First-principles data

ordered Sn₀.₂₅Ge₀.₅Si₀.₂₅O₂ (space group Cmmm), under uniaxial strain of -1.5% in the [100] direction; rigid-ion Morse (force field); volume: 9.7 Å³/atom